First-principles data

Crystal  Space group  Case  Method  Remark  Substitution energy [eV]
GaSc2Al3N6  Amm2  C substituting for N (site 4 of 6), 1 in 12  SevenNet-0 (machine-learned potential)  doubtful: it relaxed to a cell whose proportions differ from the given one's by over 8%  2.9
Zr2As3Se  P4mm  S_Se center, 1/4 substitution  r2SCAN meta-GGA  -  -0.2
GeBiSbTe4  R3m  Ga_Ge center, 1/4 substitution  r2SCAN+rVV10  doubtful: it includes the strain energy of another functional's geometry  -0.2
WMoN2  P6_3/mmc  S_N center, 1/16 substitution  DFT (PBEsol)  -  2.3
Sb2Se2Te  R-3m  Sn_Sb center, 1 in every 14, with +3% equibiaxial strain parallel to (0001) in the ordered crystal's frame  r2SCAN meta-GGA  doubtful: it includes the strain energy of another functional's geometry  -0.1
SiSn  P1  B substituting for Si (site 4 of 4), 1 in 16  r2SCAN meta-GGA  -  1.0
HgInGaTe4  I-4  Si_In center, 1/5 substitution  r2SCAN+rVV10  doubtful: it includes the strain energy of another functional's geometry  1.7
CdGe2SiTe5  P3m1  Li substituting for Cd, 1 in 4  rev-vdW-DF2  -  -0.6
ScCu2InO4  P-3m1  Zr_Sc center, 1/4 substitution  DFT (PBEsol)  doubtful: it includes the strain energy of another functional's geometry  1.1
GaAl3O6  R3  Sn_Ga center, 1/4 substitution  DFT (PBE)  doubtful: it includes the strain energy of another functional's geometry  3.8
Ti5C2N3  C2/m  W_Ti center (next to 4 C and 2 N), 1/15 substitution  PET-OMat-S (machine-learned potential)  -  2.1
MoN  P6_3/mmc  Bi_Mo center (site 1 of 2), 1/16 substitution  DFT-LDA  -  6.6